DFT results

Sn$_2$GeSi$_2$ [Imm2]; LDA; density of electronic states g(E) within roughly 0.4 eV on either side of the Fermi level: 0.124 states/eV per atom
WHfS$_2$Se$_2$ [P3m1], neutral sulfur-on-selenium antisite ($\mathrm{S_{Se}}$) (next to 3 W), 24-atom host supercell; LAK; density of electronic states g(E) within roughly 0.4 eV on either side of the Fermi level: 0.132 states/eV per atom
PdNi [R$\bar{3}$m]; SCAN; density of electronic states g(E) within roughly 0.4 eV on either side of the Fermi level: 0.495 states/eV per atom; spin polarisation of the electronic states near the Fermi level: -30.59 %; largest single-site spin moment (m$_{max}$): 1.039 μB
BiRuO$_3$ [R3c]; r2SCAN (remark: doubtful); density of electronic states g(E) within roughly 0.4 eV on either side of the Fermi level: 0.555 states/eV per atom